First-principles data

r2SCAN+U gives Cs3U2SCl10 (space group I4/mmm) an average QTAIM charge of Cs of 0.90 e, an average QTAIM charge of U of 2.42 e, an average QTAIM charge of S of -0.93 e and an average QTAIM charge of Cl of -0.66 e.

DFT (r2SCAN) predicts that ZrNi2B2 (space group Cmc21) has a mean atomic volume of 10.4 Å³/atom.

DFT (r2SCAN) predicts that K2Mg2TeO6 (space group C2/m) has an electric field gradient (EFG) V_zz at potassium nuclei of -5.34 ×10²¹ V/m², an electric field gradient asymmetry η at the potassium nucleus of 0.27, a magnitude of e²qQ/h at the K site of 7.79 MHz, a frequency of the uppermost K NQR line of 3.94 MHz, an electric field gradient (EFG) V_zz at magnesium nuclei of 1.15 ×10²¹ V/m² and an electric field gradient asymmetry η at the magnesium nucleus of 0.29.

DFT (r2SCAN) gives AuSbSe (space group Pm) an Au 5d PDOS at E_F (states/eV/Au atom) of 0.11, a Sb 5s PDOS at E_F (states/eV/Sb atom) of 0.036, a Sb 5p PDOS at E_F (states/eV/Sb atom) of 0.43 and a Se 4p PDOS at E_F (states/eV/Se atom) of 0.24.

DFT (r2SCAN) gives AgZn3Ga12 (space group C2/m) (remark: elastically unstable) an elastic modulus c11 of 115 GPa, an elastic modulus c12 of 42.4 GPa, an elastic modulus c13 of 58.0 GPa, an elastic modulus c22 of 79.9 GPa, an elastic modulus c23 of 62.6 GPa and an elastic modulus c33 of 64.7 GPa.

DFT (r2SCAN) gives Ba8In3 (space group Pm-3m) a mean Bader atomic volume of barium of 47.9 Å3 and a mean Bader atomic volume of indium of 73.6 Å3.

hybrid DFT (HSE06) gives K2MnV2O7 (space group P-421m) a maximum absolute local magnetic moment on Mn (atomic-sphere integration) of 4.03 μ_B.

DFT (r2SCAN) gives Ir4Ga8B (space group I41/acd) a CIELAB lightness L* of 75, a CIE 1976 a* coordinate of -1, a CIELAB b* (+ yellow, − blue) of 1 and a C* (CIELAB color) of 1.